YGaO₃ [Imma] | SevenNet-0+D3(BJ) (machine-learned potential) | Hill shear modulus: 63.01 GPa | polycrystalline Young's modulus (Hill): 168.7 GPa | Hill-averaged Poisson ratio: 0.339 | longitudinal wave velocity of the polycrystalline aggregate: 6.499 km/s | speed of sound (shear waves, polycrystal): 3.211 km/s | θ_D from elastic constants: 479.2 K
Co₂ScO₆ [P3̄1m] | PET-OMat-S (machine-learned potential) | Hill shear modulus: 72.04 GPa | polycrystalline Young's modulus (Hill): 188.2 GPa | c11: 267.4 GPa | c12: 126.2 GPa | c13: 119.6 GPa | c33: 206.6 GPa
Sc₄NbP₅ [Immm] | SevenNet-l3i5 (machine-learned potential) | Hill shear modulus: 41.78 GPa | polycrystalline Young's modulus (Hill): 111.7 GPa | Hill-averaged Poisson ratio: 0.337 | longitudinal wave velocity of the polycrystalline aggregate: 6.572 km/s | speed of sound (shear waves, polycrystal): 3.262 km/s | θ_D from elastic constants: 415.2 K
Fe₂PdMn₆ [C2/m] | SevenNet-0 (machine-learned potential) (remark: not the ground state) | Hill shear modulus: 47.07 GPa | polycrystalline Young's modulus (Hill): 130.7 GPa | Hill-averaged Poisson ratio: 0.389 | longitudinal wave velocity of the polycrystalline aggregate: 5.415 km/s | speed of sound (shear waves, polycrystal): 2.313 km/s | θ_D from elastic constants: 344.9 K
Ba2OPo [P4/nmm] | PET-MAD-S 1.6 (machine-learned potential) | Hill shear modulus: 23.98 GPa | polycrystalline Young's modulus (Hill): 59.87 GPa | c11: 66.26 GPa | c12: 42.84 GPa | c13: 14.34 GPa | c33: 82.03 GPa
Hf3Ta5N8 [Amm2] | MACE-MPA-0 (machine-learned potential) | Hill shear modulus: 161.4 GPa | polycrystalline Young's modulus (Hill): 415.6 GPa | Hill-averaged Poisson ratio: 0.288 | longitudinal wave velocity of the polycrystalline aggregate: 6.077 km/s | speed of sound (shear waves, polycrystal): 3.317 km/s | θ_D from elastic constants: 495.5 K
Hg2MgSeTe2 [P3m1] | r²SCAN | Hill shear modulus: 14.54 GPa | polycrystalline Young's modulus (Hill): 39.07 GPa | c11: 67.74 GPa | c12: 33.41 GPa | c13: 26.59 GPa
Ni₃Fe₂Co₃ [Pm] | MEAM (force field) | Hill shear modulus: 89.06 GPa | polycrystalline Young's modulus (Hill): 235.6 GPa | highest zone-center phonon frequency of the computed cell: 418.3 cm⁻¹ | Hill-averaged Poisson ratio: 0.323 | longitudinal wave velocity of the polycrystalline aggregate: 6.319 km/s | speed of sound (shear waves, polycrystal): 3.235 km/s
Nb3VCr2Co2 [Cmmm] | PET-OMat-S (machine-learned potential) | Hill shear modulus: 47.56 GPa | polycrystalline Young's modulus (Hill): 132.2 GPa | highest zone-center phonon frequency of the computed cell: 293.8 cm⁻¹ | relative energy E_rel (reference: I4mm ordering): -16.51 meV atom⁻¹ | Hill-averaged Poisson ratio: 0.390 | longitudinal wave velocity of the polycrystalline aggregate: 5.673 km/s
ReMoO₆ [P4/mmm] | SevenNet-l3i5 (machine-learned potential) | Hill shear modulus: 107.1 GPa | polycrystalline Young's modulus (Hill): 275.0 GPa | c11: 574.1 GPa | c12: 43.83 GPa | c13: 37.34 GPa | c33: 520.5 GPa
ordered Cd₀.₄Hg₀.₂Zn₀.₄Te [R3m], R3m configuration, 30% heteroatomic pairs | PET-OMat-S (machine-learned potential) | Hill shear modulus: 15.46 GPa | polycrystalline Young's modulus (Hill): 40.65 GPa | c11: 59.88 GPa | c12: 25.84 GPa | c13: 22.49 GPa | c33: 67.98 GPa
MoRu₃Si₂ [P4/mmm] | SevenNet-l3i5 (machine-learned potential) | Hill shear modulus: 72.31 GPa | polycrystalline Young's modulus (Hill): 200.2 GPa | c11: 394.5 GPa | c12: 232.1 GPa | c13: 242.7 GPa | c33: 369.1 GPa
Ga5Al3Te3Se5 [P3m1] | MACE-MPA-0+D3(BJ) (machine-learned potential) | Hill shear modulus: 18.33 GPa | polycrystalline Young's modulus (Hill): 46.42 GPa | c11: 74.54 GPa | c12: 23.91 GPa | c13: 16.28 GPa | c33: 46.16 GPa
Co5Al4Sn [P4/mmm] | PET-OMat-S (machine-learned potential) | Hill shear modulus: 77.69 GPa | polycrystalline Young's modulus (Hill): 201.0 GPa | c11: 244.1 GPa | c12: 112.9 GPa | c13: 125.8 GPa | c33: 244.3 GPa
ordered Mg₀.₅Cd₀.₅Se [P3̄m1] | r²SCAN | Hill shear modulus: 22.97 GPa | polycrystalline Young's modulus (Hill): 61.87 GPa | c11: 104.6 GPa | c12: 52.38 GPa | c13: 39.18 GPa
NpP₂ [P4/nmm] | PET-OMat-S (machine-learned potential) | Hill shear modulus: 54.97 GPa | polycrystalline Young's modulus (Hill): 138.8 GPa | c11: 183.5 GPa | c12: 96.79 GPa | c13: 42.77 GPa | c33: 160.8 GPa
Ca₄SbSe₂Cl [I4/mmm] | r²SCAN | Hill shear modulus: 28.93 GPa | polycrystalline Young's modulus (Hill): 70.86 GPa | c11: 102.2 GPa | c12: 16.82 GPa | c13: 16.99 GPa
Mn₂Co₂PdPt₅Ni₆ [Fmm2] | PET-OMat-S (machine-learned potential) | Hill shear modulus: 86.66 GPa | polycrystalline Young's modulus (Hill): 223.8 GPa | Hill-averaged Poisson ratio: 0.291 | longitudinal wave velocity of the polycrystalline aggregate: 4.722 km/s | speed of sound (shear waves, polycrystal): 2.563 km/s | θ_D from elastic constants: 361.4 K
Nb2BiN6 [C2/m] | MACE-MPA-0 (machine-learned potential) (remark: doubtful: it relaxed to a cell whose proportions differ from the given one's by over 8%) | Hill shear modulus: 31.19 GPa | polycrystalline Young's modulus (Hill): 85.74 GPa | Hill-averaged Poisson ratio: 0.374 | longitudinal wave velocity of the polycrystalline aggregate: 4.956 km/s | speed of sound (shear waves, polycrystal): 2.220 km/s | θ_D from elastic constants: 309.7 K
ZrPt6Cu [P4/mmm] | EAM (force field) | Hill shear modulus: 38.88 GPa | polycrystalline Young's modulus (Hill): 109.5 GPa | c11: 242.0 GPa | c12: 188.1 GPa | c13: 181.7 GPa | c33: 222.8 GPa
K₂NbVS₄ [P6̄m2] | r²SCAN | Hill shear modulus: 49.81 GPa | polycrystalline Young's modulus (Hill): 122.6 GPa | c11: 141.7 GPa | c12: 49.65 GPa | c13: 31.85 GPa
MnNi₅ [Cmmm] | MEAM (force field) | Hill shear modulus: 78.49 GPa | polycrystalline Young's modulus (Hill): 205.7 GPa | Hill-averaged Poisson ratio: 0.310 | longitudinal wave velocity of the polycrystalline aggregate: 5.751 km/s | speed of sound (shear waves, polycrystal): 3.015 km/s | θ_D from elastic constants: 449.2 K
LuSbO₃ [R3m] | PBEsol | Hill shear modulus: 27.43 GPa | polycrystalline Young's modulus (Hill): 73.44 GPa | highest zone-center phonon frequency of the computed cell: 704.5 cm⁻¹ | Hill-averaged Poisson ratio: 0.339 | longitudinal wave velocity of the polycrystalline aggregate: 4.032 km/s | speed of sound (shear waves, polycrystal): 1.991 km/s
Sc₄SiSe₃ [Cmmm] | PET-OMat-S (machine-learned potential) | Hill shear modulus: 45.52 GPa | polycrystalline Young's modulus (Hill): 114.5 GPa | Hill-averaged Poisson ratio: 0.258 | longitudinal wave velocity of the polycrystalline aggregate: 5.584 km/s | speed of sound (shear waves, polycrystal): 3.191 km/s | θ_D from elastic constants: 384.8 K